DFT results

When ZnO (wurtzite, P63mc) is measured, the band gap is 3.2 eV. Calculations on h-BN-type ZnO [P63/mmc] with HSE06 yield a calculated band gap of 2.70 eV. Calculations on tetragonal NaAlSi2C3 [P42/mmc] with r²SCAN yield a calculated band gap of 0.89 eV. With HSE06, we obtain for La12BiMg3Al5Se27 [P1] a calculated band gap of 1.68 eV. With r²SCAN, we obtain for monoclinic Pb3InRu4O14 (lead indium ruthenium oxide) [C2] (no spin) a calculated band gap of 0.00 eV. Calculations on tetragonal ZnCo2F6 (zinc cobalt fluoride) [P42/mnm] with HSE06 yield a calculated band gap of 4.82 eV. With HSE06, we obtain for monoclinic CaZnAsN3 [Cc] a calculated band gap of 3.62 eV. With r2SCAN+rVV10, we obtain for orthorhombic Nb-Co-Au-Sn compound Nb7Co6Au8Sn7 [Amm2] a calculated band gap of 0.00 eV. Calculations on monoclinic NaPr2RuO6 (sodium praseodymium ruthenium oxide) [P21/c] with r²SCAN (remark: 4f levels left out) yield a calculated band gap of 1.47 eV. Calculations on triclinic LiZn6RuMo16O56 [P1] with HSE06 yield a calculated band gap of 2.20 eV. With HSE06, we obtain for cubic perovskite SrZrO3 a calculated band gap of 4.87 eV. With HSE06, we obtain for monoclinic Mg2Al2Se5 (magnesium aluminum selenide) [C2] a calculated band gap of 3.25 eV. Calculations on rhombohedral Li7TaO6 (lithium tantalum oxide) [R3] with HSE06 yield a calculated band gap of 6.13 eV. Calculations on orthorhombic Cu(NO3)2 [Pbca] with r2SCAN+U+rVV10 yield a calculated band gap of 2.13 eV. With r2SCAN+rVV10, we obtain for orthorhombic BaCd4Al12TeSe8S12 [Fmm2] a calculated band gap of 2.17 eV. When Ga0.5In0.5As (alloy) is measured, the band gap is 0.8 eV (polycrystal, 100 K, direct, n = 5e16 to 2.5e18 cm-3, photoconductivity). Calculations on cubic InGaAs2 (indium gallium arsenide) [F-43m] with HSE06 yield a calculated band gap of 0.42 eV. Calculations on orthorhombic TlInTaWO6 [Imma] with r²SCAN yield a calculated band gap of 0.00 eV. With HSE06, we obtain for SrGa12O19 [P63mc] a calculated band gap of 4.02 eV. With HSE06, we obtain for AlCrV2O6 [Ibca] a calculated band gap of 2.77 eV. Calculations on cubic LiAlO2 (lithium aluminum oxide) [Fd-3m] with DD-r2SCANH yield a calculated band gap of 10.53 eV. Calculations on orthorhombic CaGe2O5 [Pbca] with HSE06 yield a calculated band gap of 5.14 eV. With r²SCAN, we obtain for Mo6Os7Ir2N3 [Cm] a calculated band gap of 0.00 eV. When HfTiO4 (orthorhombic, Pbcn) is measured, the optical gap is 3.42 eV (nanostructure, nanocrystalline sputtered film, allowed indirect transition, optical transmission). Calculations on orthorhombic HfTiO4 (hafnium titanium oxide) [Pmma] with r2SCAN+U yield a calculated band gap of 2.63 eV. With r2SCAN+U, we obtain for Mn2O(AsO4) [Pnnm] a calculated band gap of 0.12 eV. Measurements on Ta2O5 (phase not stated) find a band gap of 4.0 eV. Calculations on B-Ta2O5 [C2/c] with TASK yield a calculated band gap of 4.25 eV.